Simulation summary

Task: estimate the DFT (PBEsol) result for a (010)-oriented surface of MgCd$_2$O$_3$ (#9) (thickness t = 5.2 Å).
Answer: ionization energy 5.63 eV

Q: What does DFT (r2SCAN) give for a neutral Li interstitial in RbMgBiCl6 (P312) (27-atom cell)?
A: The total magnetization of the cell is 1 μB and the maximum local spin moment is 0.444 μB.